First-principles data

We ran r2SCAN meta-GGA on In₃PaF₈ (Pm3̄m) and found that its mean Bader basin volume V_Bader of In is 28.4 Å3, its mean Bader basin volume V_Bader of Pa is 15.0 Å3 and its mean Bader basin volume V_Bader of F is 15.3 Å3.
When CaPmCuSe₃ (P2₁/m) is calculated with r2SCAN+rVV10, the electron effective mass along the b axis is 0.28 m0 and the electron effective mass along [100] is 0.38 m0.
We ran r2SCAN meta-GGA on Li₄NbO₄ (I4/m) and found that its L* (CIELAB colour) is 70, its color coordinate a* is -1, its CIELAB b* is 1 and its C* is 1.
When Au6Sn2Bi (C2/c) is calculated with r2SCAN meta-GGA, the DOS at EF is 0.34 per eV per atom.
We ran r2SCAN meta-GGA on LaCo₂SnSb (P4/nmm) and found that its electron occupation of the 5d subshell per lanthanum atom is 2.3, its barycentre of the filled part of the La 5d band referenced to the Fermi energy is -2.49 eV, its electron occupation of the 4f subshell per lanthanum atom is 0.2, its barycentre of the filled part of the La 4f band referenced to the Fermi energy is -1.44 eV, its electron occupation of the 3d subshell per cobalt atom is 8.0 and its barycentre of the filled part of the Co 3d band referenced to the Fermi energy is -1.37 eV.
When NiAs-type iron monoantimonide (P6₃/mmc) is calculated with r2SCAN meta-GGA, the absolute local spin moment on Fe including SOC is 2.51 μB.
We ran r2SCAN meta-GGA on TlCuTeS3 (Cmcm) and found that its density of states at the Fermi level with spin-orbit coupling is 0.31 per eV per atom.
We ran r2SCAN+rVV10 shifted to the HSE06 gap on BaSrMgSe₃ (Pnma) and found that its optical absorption edge at 1 μm⁻¹ (direct transitions only) is 3.46 eV, its theoretical E_onset − Eg is 0.43 eV, its optical absorption edge at 10 μm⁻¹ (direct transitions only) is 3.92 eV, its α_direct at λ = 589 nm is 0.00 per μm and its maximum theoretical PV efficiency for a 0.5-micrometer-thick absorber (direct absorption only) is 1.4 %.
We ran r2SCAN+rVV10 on Nb₂PdSe₄S₂ (C2/m) and found that its Pd 4d partial density of states at the Fermi level per eV per Pd atom is 0.082, its Nb 4d partial density of states at the Fermi level per eV per Nb atom is 0.43, its Se 4p partial density of states at the Fermi level per eV per Se atom is 0.084 and its S 3p partial density of states at the Fermi level per eV per S atom is 0.086.
When Cr4Al3 (I4/mmm) is calculated with r2SCAN meta-GGA, the interband ε2 at 3 eV is 23 and the interband ε2 at 5 eV is 9.0.
We ran r2SCAN meta-GGA on YAu₈Zn₂ (C2/m) and found that its ⟨q_Bader⟩(Y) is 1.85 e, its ⟨q_Bader⟩(Au) is -0.40 e and its ⟨q_Bader⟩(Zn) is 0.67 e.
When Ba2Pd2Al (R-3m) is calculated with r2SCAN+rVV10, the electron occupation of the 5p subshell per barium atom is 6.0, the barycentre of the filled part of the Ba 5p band referenced to the Fermi energy is -14.29 eV, the electron occupation of the 4d subshell per palladium atom is 9.5, the barycentre of the filled part of the Pd 4d band referenced to the Fermi energy is -3.31 eV, the electron occupation of the 3p subshell per aluminum atom is 2.3 and the barycentre of the filled part of the Al 3p band referenced to the Fermi energy is -2.82 eV.